First-principles data

Br2 adsorbed on Si(111), with one H on each top Si atom, coverage 0.87 per nm², reacted: split into 2 × Br (on Si), 1 Br-Br bond opened by r2SCAN+rVV10 (remark: not checked against measurements; other products may be lower) -> ΔE<sub>ads</sub>, reactive, from the gas phase (exothermic < 0) -1.94 eV
WO<sub>3</sub> (tungstia) in #14, F at an interstitial site by r2SCAN with HSE06 band edges (remark: a lower state may be missing) -> lowest value of q among the stable charge states -1 e
gas-phase dissociative ionization e⁻ + AsEt3 → AsEt2⁺ + C2H5 + 2 e⁻ by ωB97M-V//ωB97X-D3(BJ) (remark: not checked against measurements) -> 0 K thermochemical limit for the reaction 9.98 eV
pristine Ru(0001), tricarbonyl(2,3-dimethylbutadiene)ruthenium adsorbed on a full inhibitor layer of bis(dimethylamino)dimethylsilane (bound by SiMe2(NMe2)2 → SiC6H17N2* + ½ H2; 1.9 per nm²), 1.57 nm² cell, gas at 10 Pa by transition-state theory on rev-vdW-DF2//r2SCAN+rVV10 (remark: not checked against measurements; with estimated vibrations) -> common logarithm of the fraction of sites occupied by the intact molecule at equilibrium at 250 °C, disregarding reactions -11.1
antipolar orthorhombic (Pbca) Hf0.5Zr0.5O2 with La on 6.25% of the cation sites and Ta on 6.25% of the cation sites, stress-free, one quasi-random Hf14Zr14La2Ta2O64 cell by DFT-r2SCAN (remark: not checked against measurements) -> pseudocubic lattice parameter, shortest axis 5.064 Å, intermediate pseudocubic lattice parameter 5.116 Å, largest pseudocubic lattice parameter 5.266 Å
the reaction cyclo[CH(CH2CH3)CH2CH2CH2CH2]* → cyclo[C(CH2CH3)CH2CH2CH2CH2]* + H* on Ru/Si-terminated CsCl-type RuSi(110) by r2SCAN+rVV10//rev-vdW-DF2 (remark: not checked against measurements) -> energy of reaction with all species adsorbed separately 0.80 eV
the reaction SiClOC(CH3)(CHC(CH3)(O))* → acac* + SiCl* on Si-terminated NiSi2(111), acac: acetylacetonate by harmonic transition-state theory on rev-vdW-DF2 (remark: this method missed its lab check on barriers) -> log10(k<sub>f</sub>/s⁻¹) at 200 °C 1.3, log10(k<sub>f</sub>/s⁻¹) at 300 °C 3.5, log10(k<sub>f</sub>/s⁻¹) at 400 °C 5.1, base-10 logarithm of the per-site reverse rate constant in s⁻¹ at 300 °C and unit coverages 7.8
WC (tungsten monocarbide) in #187, randomly distributed substitutional O on C sites, 5.9 per 100 lattice sites, or 12% of the C sites by DFT-PBEsol -> DOS at E<sub>F</sub> 0.24 states/(eV atom)
bare TiN(100) slab, reaction Ru(dmbd)(CO)3 → Ru(dmbd)(CO)2* + CO* (Ru(dmbd)(CO)3 = tricarbonyl(2,3-dimethylbutadiene)ruthenium) at a full inhibitor layer of butanal (bound by butanal → C4H7O* + ½ H2; 5.6 per nm²), less one molecule per cell,, 1.78 nm² cell by optB88-vdW//r2SCAN+rVV10 (remark: not checked against measurements; a spectator ligand has slipped on or left its metal; a structure isn't fully relaxed) -> reaction energy from the separated reactants to the adsorbed products 1.05 eV
AlAs (aluminium arsenide) in #216, (110) APB, after sliding sideways from the ideal structure, with 10×10²⁰ free electrons per cm³ by HSE06 on r2SCAN geometries (remark: not checked against measurements; the cell has little or no gap) -> fault energy per unit area 904 mJ/m²
wurtzite ZnO in P63mc, H on O's site, charge +1, no free-carrier scattering, 1e20 defects/cm³ by HSE06 (partly with r2SCAN force constants) + T-matrix and Boltzmann transport (remark: the same calculation in r2SCAN missed its lab check on dopants that give free carriers; the defect's scattering is probably a little low; the longest shear waves are probably too slow; rough, as an atom is too loosely held to be harmonic) -> mean phonon-defect scattering rate τ⁻¹ at 0.5 THz from the force-constant perturbation V<sub>K</sub> alone 0.11 ns⁻¹, mean phonon-defect scattering rate τ⁻¹ at 1 THz from the force-constant perturbation V<sub>K</sub> alone 71 ns⁻¹
WN in Pm-3m, Si on N's site, rich limits set by the pure elements or spontaneous vacancies, ignoring other compounds by PBEsol on r2SCAN geometries (remark: not checked against measurements) -> defect formation energy of dissolved Si, W-rich chemical potentials, bulk Si reference 1.47 eV, defect formation energy of dissolved Si, N-rich chemical potentials, bulk Si reference 2.57 eV